formula, space group, theory, energy of mixing from B2NP and B2NAs in the R3m structure [meV/atom]
rhombohedral B₈N₄AsP₃, R3m, GGA-PBEsol, 5.805